DFT results

According to PBEsol, tetragonal CeLu$_{2}$In$_{3}$ (P4/mmm) has an atomic volume of 24 Å³ per atom.
According to LAK, monoclinic C$_{5}$FeO$_{5}$ (C2/c) (under 1 GPa) (remark: doubtful) has a direction-averaged hole mass m$_{h}$ (harmonic mean) of 5.838 m₀.